| crystal | case | functional | remark | energy (enthalpy) relative to AbA BcB stacking [meV per unit cell] | interlayer spacing between the facing atomic planes [Å] |
|---|---|---|---|---|---|
| a bilayer of MoSSe (Se-Mo-S from the bottom) on MoSSe (S-Mo-Se from the bottom) midway between AbA BcB and AbA CaC stacking | under a vertical pressure of 1 GPa, sites lettered from the bottom, anions in capitals | LDA | not checked against measurements | 24.96 | 3.121 |